PBEsol ΔSCF on r2SCAN+rVV10 geometries gives a surface Mo atom (bonded to 2 O and 10 Mo, and to Mo of the adsorbate; 1.2 Å below the adsorbate-free surface's top heavy atom) beside the adsorbed product of the step MoO2Cl2 → MoO2Cl* + Cl* on Mo(110) surface with a 1/2 ML (2×1) oxygen overlayer in threefold sites (surface coverage 0.89 nm⁻²) (remark: its lab check passed, but had no case like this; the product may have lower forms) a Mo 3d5/2 binding energy (referenced to the Fermi level, calibrated to one measured line) of 228.07 eV and a Mo 3d5/2 binding energy shift relative to the substrate peak of 0.17 eV.